Compound, System, Functional, Remark, Thermochemical onset at 0 K [eV]
SiH3⁻ + Ir(CO) fragmentation channel in DEA to gaseous Ir(SiH3)(CO), -, r2SCAN-D4//ωB97X-D3(BJ), "not checked against measurements; includes a large, rough spin-orbit shift", 1.58
gas-phase dissociative ionization e⁻ + W(NtBu)2 → W(NtBu) + NtBu⁺ (rearranged) + 2 e⁻, -, r2SCAN-D4//ωB97X-D3(BJ), not checked against measurements, 11.42
the gas-phase dissociative ionization e⁻ + WCp(CO) → W(CO) + Cp⁺ + 2 e⁻, -, PBE0-D3(BJ)//ωB97X-D3(BJ), not checked against measurements; a ground state's spin is unsure, 12.77
the gas-phase dissociative electron attachment e⁻ + Ge(dmamp) → Ge + dmamp⁻, dmamp: 1-dimethylamino-2-methyl-2-propoxo, ωB97M-V//ωB97X-D3(BJ), not checked against measurements; an atom's spin-orbit lowering may be too small, 2.30
NH2⁻ + AsH2 fragmentation channel in DEA to gaseous AsH2(NH2), -, PBE0-D3(BJ)//ωB97X-D3(BJ), not checked against measurements, 2.10
the gas-phase dissociative electron attachment e⁻ + FeS2 → FeS⁻ + S, -, r2SCAN-D4//ωB97X-D3(BJ), not checked against measurements; a ground state's spin is unsure, 1.27
loss of Cl⁻ from VOCl3 on gas-phase electron attachment to leave neutral VOCl2, -, PBE0-D3(BJ)//ωB97X-D3(BJ), not checked against measurements, -0.30
gas-phase reaction e + HfH2F2 → HfHF2 + H⁺ + 2e, -, B2GP-PLYP-D3(BJ)//ωB97X-D3(BJ), not checked against measurements, 16.93